When the band of the antisymmetric Si-H stretch of SiH2 bonded to two Ge (one mode per cell) at the reacting site after the step SiH2(g) → SiH2* (at the two atoms of one dimer (bare Ge and bare Ge)) on bare Si(001)-2×1 (2.4 nm² cell) is calculated with GGA-PBEsol (remark: not checked against measurements; the product may have lower forms), the infrared band strength per cell for out-of-plane polarisation is 0.0 km/mol.
When the band of the Si-N stretch of NH2 bonded to Si (mixed with the motion of the slab's own bonds; 3 modes per cell) at the reacting site before the step N-H* + MoCl5 → N-MoCl4* + HCl on β-Si3N4(0001) with 6.0 NH2 and 6.0 NH per nm² (1.5 nm² cell) is calculated with GGA-PBEsol (remark: not checked against measurements), the infrared band strength per cell for out-of-plane polarisation is 26 km/mol.
When the band of the skeletal bend at Si bonded to C and three O (the higher in wavenumber of 2 such; one mode per cell) at the reacting site after the step O-H* + SiPh(OMe)3 → O-SiPh(OMe)2* + MeOH on amorphous SiO2 surface with 4.1 OH groups per nm² (1.5 nm² cell) is calculated with rev-vdW-DF2 (remark: not checked against measurements; one small patch, and a learned potential made the glass; the product may have lower forms; less sure, as it couples to atoms that were held), the infrared band strength per cell for out-of-plane polarisation is 8.9 km/mol.
We ran rev-vdW-DF2 on the band of the rock of AsH2 bonded to Ge (mixed with the wag of AsH2 bonded to Ge; one mode per cell) at the reacting site after the step AsH3(g) → AsH2* + H* (at two bonded surface atoms (bare Ge and bare Ge)) on otherwise H-terminated Ge(110) (1.4 nm² cell) (remark: not checked against measurements; the product may have lower forms) and found that its infrared band strength per cell for out-of-plane polarisation is 0.1 km/mol.
When the band of the skeletal bend at Al bonded to six O (mixed with the Hf-O stretch of O bonded to two Al and Hf; Al-O stretch of O bonded to two Al and Hf; one mode per cell) at the reacting site after the step O-H* + HfCl4 → O-HfCl3* + HCl on hydroxylated α-Al2O3(0001), with 15.3 bridging OH per nm² (1.4 nm² cell) is calculated with r2SCAN+rVV10 (remark: not checked against measurements; the product may have lower forms), the infrared band strength per cell for out-of-plane polarisation is 120 km/mol.
We ran GGA-PBEsol on the band of the umbrella of CH3 bonded to Si (3 modes per cell) at the reacting site after the step O-H* + SiMe3Cl → O-SiMe3* + HCl on hydroxylated (-111) face of monoclinic-phase HfO2 with singly coordinated OH at 2.3 nm⁻² and bridging OH at 2.3 nm⁻² (1.3 nm² cell) (remark: not checked against measurements; the product may have lower forms) and found that its infrared band strength per cell for out-of-plane polarisation is 23 km/mol.
We ran GGA-PBEsol on the band of the antisymmetric Al-N stretch of NH bonded to three Al (mixed with the skeletal bend at NH bonded to three Al; skeletal bend at Al bonded to F and three N; 7 modes per cell) on AlN(10-10), with one F on each top Al and one H on each top N (0.9 nm² cell) (remark: not checked against measurements) and found that its infrared band strength per cell for out-of-plane polarisation is 2.8 km/mol.